Calculations on the ordered La3GeTe1.5Se0.5(11-2) surface in No. 12 (top layer La6Ge2Te3Se, then La6Ge2Te3Se) with r²SCAN+rVV10 yield a shift of the outer Ge atoms toward the vacuum, relative to the slab midplane of -0.03 angstrom, a shift of the outer Te atoms toward the vacuum, relative to the slab midplane of 0.16 angstrom and a shift of the outer Se atoms toward the vacuum, relative to the slab midplane of -0.02 angstrom.
With r2SCAN, we obtain for the CoNiAl2(100) surface in No. 123 (top layer half a layer of Al, then CoNi) a m_loc of the uppermost Co sites of 0.88 μ_B.
With HSE06, we obtain for a nearest-neighbor H_i–V_O pair in anatase TiO2 in No. 141 a binding energy of the complex (positive if bound) for (V_O–H_i)³⁺ from V_O²⁺ + H_i¹⁺ of -0.16 eV.
With r²SCAN with HSE06 band edges, we obtain for Li_i in MgSO4 in No. 62 (in the growth that favours it most) (remark: further charges may be stable) a defect formation enthalpy with the Fermi energy at midgap of 0.96 eV.
With r2SCAN, we obtain for the Sr2SiO3Cl2(101) surface in No. 87 (top layer Sr, then OCl) a surface energy γ of 0.63 J/m^2.
With r2SCAN, we obtain for the Gd3YO6(14-50) surface in No. 148 (top layer O (out of GdO), then O, Gd (out of GdO) and Gd4Y2O8) an occupied surface-state energy relative to the VBM of 0.56 eV, an E_CBM − ESS (lowest unoccupied surface state) of 0.56 eV and an isotropic part of the surface stress tensor (positive for tension) of 0.8 N/m.
With r²SCAN with HSE06 band edges, we obtain for Zr_Y in Y3ScO6 in No. 206 (in the growth that favours it most) an E_f(q = +1, EF = E_VBM) of -4.36 eV and an E_f(q = -1, EF = E_VBM) of 5.52 eV.
With r²SCAN with HSE06 band edges, we obtain for N_S in GeS2 in No. 122 a ZPL (e⁻ capture at q = 0) of 2.48 eV, a reorganisation energy λ for electron capture by a centre of charge 0 of 0.64 eV, a ⟨ħω⟩ (e⁻ capture, initial q = 0) of 39 meV, a Huang–Rhys factor S (lower bound, electron capture, q = 0) of 16.4, a classical electron capture barrier ΔEb (initial charge 0) of 1.31 eV and an emission maximum assuming radiative electron capture by a center of charge 0 of 1.84 eV.
Calculations on H_i in SrMg2As2 in No. 164 (in the growth that favours it most) with r²SCAN+rVV10 with HSE06 band edges yield an E_f(q = +1, EF = E_VBM) of 0.89 eV and an E_f(q = -1, EF = E_VBM) of 2.55 eV.
Calculations on a dilute Mn solute in Y5Ru2 in C2/c with r2SCAN (remark: it replaces Y) yield a solution energy at the solubility limit of 0.65 eV, a ΔV of -15.9 Å³ per solute atom and a solute magnetic moment of 4.1 μ_B.
With r2SCAN, we obtain for the Zn3Se2S(010) surface in No. 9 (top layer Zn2Se2, then Zn2SeS and, on the other side, top layer Zn2SeS, then Zn2SeS) an average surface energy of 0.45 J/m^2 and an isotropic part of the mean tensile surface stress of 0.3 N/m.
With r²SCAN+rVV10, we obtain for C5H8NO8PSr2 in P-1 an E_exf of 23.1 meV/Å^2, an E_exfol/atom of 22 meV per atom, an IE (monolayer) of 6.19 eV and a depth of the monolayer conduction band minimum below the vacuum level of 1.25 eV.